{"formula": "protolytic elimination of HCl from CoCl2 + HI to form CoClI in the gas phase", "xc": "PBE0-D3(BJ)//ωB97X-D3(BJ)", "remark": "the same calculation in ωB97M-V missed its lab check on transition metals' reaction enthalpies", "enthalpy change from reactants to products at 298 K [kJ/mol]": -18.0}
{"formula": "As–Cd pair (neutral atoms, isolated)", "case": "pair energy minus the sum of the isolated-atom energies, lowest state found", "xc": "scalar-relativistic ωB97M-V", "remark": "not checked against measurements", "interatomic potential at 1.3 Å [eV]": 45.81, "interatomic potential at 1.4 Å [eV]": 29.83, "interatomic potential at 1.5 Å [eV]": 19.52, "interatomic potential at 1.6 Å [eV]": 12.75, "interatomic potential at 1.8 Å [eV]": 5.269, "interatomic potential at 2 Å [eV]": 2.002}